Simulation summary

We ran ωB97M-V//r2SCAN+rVV10 on MeOH adsorbed on bare β-Ga2O3(010) (molecular adsorption, coverage 0.73 nm⁻²) (remark: the surface is metastable, as it has a lower form) and found that its electronic adsorption energy ΔE$_{ads}$, exothermic negative is -1.85 eV.